DFT results

When stenonite (Sr2AlCO3F5) is calculated with DFT (r2SCAN), the distance to the next valence band is 0.00 eV.
When La4SbS3 in Pmmm is calculated with r2SCAN+rVV10, the elastic constant (C11) is 130 GPa, the elastic constant (C12) is 20.5 GPa, the elastic constant (C13) is 79.4 GPa, the elastic constant (C22) is 184 GPa, the elastic constant (C23) is 20.8 GPa and the elastic constant (C33) is 131 GPa.
We ran hybrid DFT (HSE06) on C12H16Cd5Cl2N28O2 in P-1, #2 and found that its theoretical least direct gap is 4.59 eV and its theoretical band gap with spin-orbit coupling is 4.57 eV.
We ran hybrid DFT (HSE06) on Cu2Ag3F7 in I4/mmm, #139 and found that its theoretical least direct gap is 3.60 eV.
We ran DFT (r2SCAN) on 121Sb Mössbauer spectroscopy of Ni2ScYSb2 in Pm, #6 and found that its mean isomer shift against InSb is 2.30 mm/s.
When Pm2NdK3Te6 in C2/m, #12 is calculated with r2SCAN+rVV10, the energy of formation is -1.7 eV per atom.
We ran r2SCAN+rVV10 on rocksalt BiY and found that its colour CIELAB (L*) is 70, its colour CIELAB (a*) is 0.00, its colour CIELAB (b*) is 0.00 and its colour CIELAB (C*) is 0.00.
When Ru3La3Sr8O21 in P1, #1 is calculated with DFT (r2SCAN), the nearest neighbours (Ru–O) is 1.86 Å, the nearest neighbours (La–O) is 2.18 Å and the nearest neighbours (Sr–O) is 2.33 Å.
We ran DFT (r2SCAN) on ZnPt3Pd2 in Fddd, #70 and found that its field gradient Vzz (Pd) is -1.23 ×10²¹ V/m², its field gradient's asymmetry (Pd) is 0.45, its quadrupole coupling size (Pd) is 19.6 MHz, its highest NQR line (Pd) is 5.67 MHz, its field gradient Vzz (Zn) is 0.96 ×10²¹ V/m² and its field gradient's asymmetry (Zn) is 0.38.
When CrRh2Al8 in Immm is calculated with DFT (r2SCAN), the mean Bader charge (Cr) is -0.94 e, the mean Bader charge (Rh) is -4.19 e and the mean Bader charge (Al) is 1.17 e.
When CeNaRb2Br6 in P21/c, #14 is calculated with r2SCAN+U, the band centre from the valence band top (filled shells, Br 4p) is -2.25 eV.
We ran DFT (r2SCAN) on PdNbTa in I4mm, #107 and found that its field gradient Vzz (Ta) is -6.72 ×10²¹ V/m², its field gradient's asymmetry (Ta) is 0.00, its quadrupole coupling size (Ta) is 515 MHz, its highest NQR line (Ta) is 110 MHz, its field gradient Vzz (Nb) is -4.39 ×10²¹ V/m² and its field gradient's asymmetry (Nb) is 0.00.
When Ga2PtHf in Cmcm, #63 is calculated with DFT (r2SCAN), the wavelength (dip in reflectance) is 500 nm and the reflectance (dip in reflectance) is 49 %.
When YbAl2Cl8 in I41/acd is calculated with r2SCAN+rVV10 shifted to the HSE06 gap, the refractive index at long wavelengths is 1.61, the electronic permittivity is 2.59, the refractive index at 589 nm is 1.63, the birefringence at long wavelengths is 0.006, the birefringence at 589 nm is 0.007 and the Abbe number is 50.
We ran DFT (r2SCAN) on Sc3OS in Cmcm, #63 and found that its interband ε2 (3 eV) is 5.5 and its interband ε2 (5 eV) is 5.2.
When Rb2EuC2O6 in R-3m, #166 is calculated with DFT (r2SCAN), the mean electron mass is 0.71 electron masses.
We ran DFT (r2SCAN) on CaYAuZn in P4mm and found that its electrons per atom (filled shells, Y 4d) is 2.5, its band centre from the Fermi level (filled shells, Y 4d) is -2.13 eV, its electrons per atom (filled shells, Au 5d) is 9.7, its band centre from the Fermi level (filled shells, Au 5d) is -4.89 eV, its electrons per atom (filled shells, Zn 3d) is 10 and its band centre from the Fermi level (filled shells, Zn 3d) is -7.22 eV.
We ran DFT (r2SCAN) on Mn2RuGe in F-43m and found that its interband ε2 (0.5 eV) is 53, its interband ε2 (0.75 eV) is 45, its interband ε2 (1 eV) is 32, its interband ε2 (1.25 eV) is 29, its interband ε2 (1.5 eV) is 22 and its interband ε2 (2 eV) is 25.
We ran DFT (r2SCAN) on Pd7Ru in Fm-3m, #225 and found that its interband ε2 (3 eV) is 12 and its interband ε2 (5 eV) is 4.8.
When Zr9Mo4Co in P63/mmc is calculated with DFT (r2SCAN), the bulk modulus is 135 GPa.
When FeCa4N4 in Ibca, #73 is calculated with hybrid DFT (HSE06), the theoretical band gap is 1.7 eV.
When CuPd9Sb2 in P4/mmm, #123 is calculated with DFT (r2SCAN), the absorption of a small sphere in water (400 to 700 nm) is 14 μm²/μm³ and the absorption of a small sphere in water (700 to 1350 nm) is 3.2 μm²/μm³.
We ran DFT (r2SCAN) on Cu3Pd in I4/mmm, #139 and found that its reflectance (450 nm) is 55 %, its reflectance (550 nm) is 61 %, its reflectance (633 nm) is 65 % and its reflectance (650 nm) is 66 %.
When 99Ru Mössbauer spectroscopy of AlIrRuCr in F-43m, #216 is calculated with DFT (r2SCAN), the isomer shift against Ru metal (Ru) is -0.31 mm/s, the quadrupole coupling (Ru) is -0.02 mm/s, the field gradient Vzz (Ru) is -0.27 ×10²¹ V/m² and the field gradient's asymmetry (Ru) is 0.74.